- Zr at the fcc Cu Σ7 (321)[$\bar{1}$11] symmetric tilt GB, one segregated atom for every 0.96 nm² of boundary: DFT (PBEsol) (remark: the same calculation in r2SCAN missed its lab check) segregation energy from a substitutional site in bulk Cu (negative if bound) (most stable site) -1.25 eV